Task: estimate the r2SCAN+U shifted to the HSE06 gap result for KMnCl3·2H2O (P-1).
Answer: refractive index at 589 nm for light polarized at 29° to b 1.60, n at 589 nm along the indicatrix axis 28° from the crystallographic c axis 1.64 and refractive index for 589 nm light polarised at an angle of 37° to the a-axis 1.67